Calculated properties

| formula | system | method | remark | absolute IR intensity A per cell (E-field perpendicular to the surface) [km/mol] |
|---|---|---|---|---|
| low-cristobalite SiO2(101) (single-silanol coverage: 4.9 nm⁻²) | band of the O-H stretch of weakly hydrogen-bonded OH bonded to Si (one mode per cell) at the reacting site before the step O-SiMe3* + SiH2Cl2 → O-SiH2Cl* + SiMe3Cl (earlier: SiMe3(NMe2) binds at O-H and loses NMe2 as HNMe2), 1.6 nm² per periodic cell | GGA-PBEsol | not checked against measurements | 16 |